DFT results

La$_2$PtN$_2$(110) surface in I4/mmm, 10.5 Å film by r2SCAN+rVV10+SOC (remark: doubtful: the gap is so narrow that the bands may be crossed or inverted) => calculated smallest direct gap 0.078 eV
La2Pd3AuAs4 in P-4m2, neutral La vacancy, 30-atom cell, from the pure elements by GGA-PBEsol => formation energy 4.4 eV
Ba$_2$Ga$_3$Si in Fmmm, Ge$_{\mathrm{Si}}$, 1 in 4 by GAM => density of states within about 0.4 eV of the Fermi level 0.568 states/eV per atom
Ta4VGe3 in I4/mcm, (101) surface, 11.1 Å film by HISS (remark: doubtful: it includes the strain energy of another functional's geometry) => surface energy 2.2 J/m²
MgTl$_2$SiTe$_4$ in I$\bar{4}$2m by AM05 => formation energy -0.4 eV per atom
CdSn$_2$Te$_3$ in I4/mmm by PET-MAD-S 1.6 (machine-learned potential) => volume 31 Å³ per atom
rock-salt CdS, W$_{\mathrm{Cd}}$, 1 in 16 by r2SCAN+rVV10 (remark: doubtful: the moment doesn't fit the electron count, so bands are partly filled on this k-mesh) => net spin moment of the cell 3.552 μB, largest spin moment on one atom 1.999 μB
LaIr$_2$Al$_2$(100) surface in P4/nmm, 6.4 Å film by MS-B86bl => density of states within about 0.2 eV of the Fermi level 0.603 states/eV per atom
K$_2$CuVS$_4$ in Fddd, Cl$_{\mathrm{S}}$, 1 in 16 by HSE => substitution energy -0.6 eV
Ba$_3$Ag$_8$ in Immm, Pd$_{\mathrm{Ag}}$ (site 3 of 4), 12.5% Pd by r2SCAN+SOC => density of states within about 0.4 eV of the Fermi level 0.354 states/eV per atom
TaS$_4$ in C2/c, Sb$_{\mathrm{S}}$ (site 4 of 4), 3.12% Sb by rVV10 => density of states within about 0.4 eV of the Fermi level 0.147 states/eV per atom
ScPo in P63/mmc, (11-20) surface, 8.0 Å film by sX-LDA (remark: doubtful: the gap is so narrow that the bands may be crossed or inverted) => calculated smallest direct gap 0.258 eV
La$_3$RuTe$_2$ in I4/mmm, Ba$_{\mathrm{La}}$ (6-fold site), 1 in 15 by PET-MAD-S 1.6 (machine-learned potential) => substitution energy -0.1 eV
Hf$_4$C$_2$SbTe in P$\bar{6}$m2, Si$_{\mathrm{C}}$, 1 in 8 by GGA-PBEsol => density of states within about 0.4 eV of the Fermi level 0.340 states/eV per atom
TaNb$_3$Ru in Cm by MACE-MPA-0 (machine-learned potential) => energy of mixing from Nb4Ru and Ta4Ru in the R-3m structure 19.22 meV/atom
Ag7Zn2Ga2 in Imm2, (010) surface, 17.6 Å film by r2SCAN+SOC => density of states within about 0.2 eV of the Fermi level 0.279 states/eV per atom
Zr$_5$Zn(110) surface in P4/mmm, 4.5 Å film by r²SCAN => density of states within about 0.2 eV of the Fermi level 1.181 states/eV per atom
matlockite-type BiOBr, neutral V$_{\mathrm{Bi}}$, 24-atom cell by r2SCAN-L => calculated widest gap near the Fermi level 2.601 eV, calculated gap between filled and empty levels 0.000 eV; vs experiment: undoped BiOBr (matlockite, P4/nmm): band gap = 2.7 eV (indirect, approximate value)
ordered Mg$_{0.25}$Zn$_{0.75}$S$_{0.25}$Se$_{0.75}$(11$\bar{2}$0) surface in P3m1, 7.9 Å film by HSE => surface energy 0.3 J/m²
TiAu$_2$ in I4/mmm, Zn$_{\mathrm{Au}}$, 1 in 18 by PBEsol+DMFT => largest lasting moment of a d shell in the paramagnet 0.473 μB, largest instantaneous moment of a d shell 1.713 μB
MgCd3Hg2S6 in Cm, Al substituting for Hg (site 1 of 2), 1 in 6 by HSE (remark: doubtful: it includes the strain energy of another functional's geometry) => substitution energy -1.3 eV
BaMg$_6$Ag$_2$ in P4/mmm, neutral V$_{\mathrm{Ag}}$, 36-atom cell, from the pure elements by SevenNet-0 (machine-learned potential) => formation energy 0.7 eV
Co$_3$Ga$_2$Ge$_2$ in C2/m by HSE => calculated band gap 0.0 eV
CrRh$_2$Co(100) surface in I4/mmm, 5.6 Å film by GGA-PBEsol (remark: doubtful) => magnetic moment 0.5 μB per atom
L12 TiAl$_3$, Re$_{\mathrm{Al}}$, 1 in 24 by GGA-PBEsol => density of states within about 0.4 eV of the Fermi level 0.491 states/eV per atom
YVO$_4$ in I4$_1$/amd, Dy$_{\mathrm{Y}}$, 1 in 6 by MS-PBEl (remark: doubtful: it includes the strain energy of another functional's geometry) => substitution energy 0.6 eV
Fe15Ni in Pm-3m, neutral Fe vacancy (site 4 of 4), 32-atom cell by r²SCAN (remark: doubtful) => net spin moment of the cell 79.74 μB
Ba$_2$Zr$_6$O$_{13}$ in C2/m, neutral V$_{\mathrm{O}}$ (site 1 of 7), 42-atom cell, from the pure elements by r²SCAN => formation energy 6.2 eV
YScO$_2$ in R$\bar{3}$m, vanadium replacing Sc, 1 in 7 by HSE (remark: doubtful: it includes the strain energy of another functional's geometry) => substitution energy 1.5 eV
CaIn$_2$Ir$_4$Ge$_4$, (001) thin film, about 13 Å thick (on the ordered crystal's own axes), with Sn for the outermost Ge by HSE => work function 4.7 eV
1T-HfTe$_2$ in P$\bar{3}$m1 by HSE12 => density of states within about 0.4 eV of the Fermi level 0.094 states/eV per atom
Ta2NbVN4 in Pmm2, O substituting for N (next to 1 Nb, 3 Ta and 2 V), 1 in 16 by GGA-PBEsol => density of states within about 0.4 eV of the Fermi level 0.134 states/eV per atom